Computed values

## H-capped 4H-SiC(0001) with 6.1 H per nm² swapped for I (one H on every top Si before exchange), removal of one surface atom as SiI4(g), 0.98 nm² supercell
HSE06//r2SCAN+rVV10 results
remark: not checked against measurements; an upper bound; on the hexagonally stacked one of this polytype's two terraces
ΔE_removal at the most favorable site found, with any ligands drawn from the surface: 6.29 eV